Computed values

tetragonal Ba2ZrHfO6 (P4/mmm), 8 GPa | DFT (r2SCAN) | calculated energy gap 4.04 eV
hexagonal HgS (P63mc), input structure: variant 2 in space group P63mc | DFT (r2SCAN) | bulk elastic modulus 58 GPa; vs experimental value: HgS (phase not stated): bulk modulus 68.6 GPa